Computed values

DFT (PBE) run on B4N3As (space group No. 8) finished: volume = 8 Å³/atom
PET-OMat-S (machine-learned potential) run on Pb2ZrSnO6 (space group No. 38), pressure: 3 GPa finished: volume = 14 Å³/atom
DFT (LDA) run on HfMo2Cr (space group No. 10) finished: volume = 15 Å³/atom
optB88-vdW run on lithium aluminum selenide (space group No. 166) finished: volume = 19 Å³/atom
DFT (PBEsol) run on Ba4Ti3O10 (space group No. 64), pressure: 3 GPa finished: volume = 13 Å³/atom
DFT (PBEsol) run on Ni2AgAl (space group Fm-3m) finished: volume = 13 Å³/atom
revPBE+D3(BJ) run on CuAu-ordered GaAlN2 (space group P-4m2), -2% uniaxial strain along [001] finished: volume = 11 Å³/atom
DFT (PBEsol) run on Pb2TiSiO6 (space group No. 225) finished: volume = 11 Å³/atom
DFT (PBE) run on Tm3Nd2Co2In4 (space group No. 55) finished: volume = 24 Å³/atom
DFT (PBE) run on NiRu (space group No. 123) finished: volume = 12 Å³/atom
rev-vdW-DF2 run on Cs2PbSnBr2Cl4 (space group No. 139) finished: volume = 38 Å³/atom
DFT (PBEsol) run on Ag5CuSn6 (space group P-3m1) finished: volume = 22 Å³/atom